Calculated properties

Ti(N(CH3)2) adsorbed on Al-terminated Al3Ti(110) precovered with 8.6 C per nm², supercell area of 1.4 nm² by optB88-vdW//rev-vdW-DF2 (remark: the same calculation in rev-vdW-DF2 missed its lab check on clean surfaces; the surface itself rearranges; the layer rearranges into a lower form than its reference; the program warned about an electronic state; the layer has a lower arrangement that the search missed; may include a further rebuilding of the surface) -> adsorption energy difference from the bare surface (positive if weaker) -2.09 eV